Q: What does ωB97X-D3(BJ) give for the gas-phase insertion NbH3Cp2 + SiH2 → NbH2(SiH3)Cp2?
A: The Nb-H distance (broken bond, in the product) is 3.45 Å, the Nb-H Mayer bond order (broken bond, in the product) is 0.00, the Nb-Si distance (new bond in the product) is 2.55 Å, the Nb-Si Mayer bond order (new bond in the product) is 0.87, the Si-H distance (new bond in the product) is 1.50 Å and the Si-H Mayer bond order (new bond in the product) is 0.94.

Task: estimate the ωB97X-D3(BJ) result for the gas-phase formation of NbHI4 and Al(CH3)2I from NbI5 and AlH(CH3)2 via ligand exchange.
Answer: Nb-H distance (new bond in the first product) 1.69 Å, Nb-H Mayer bond order (new bond in the first product) 0.92, Hirshfeld charge on the Nb in the first product 0.45 e, Al-I distance (new bond in the second product) 2.47 Å, Al-I Mayer bond order (new bond in the second product) 1.13 and Hirshfeld charge on the Al in the second product 0.53 e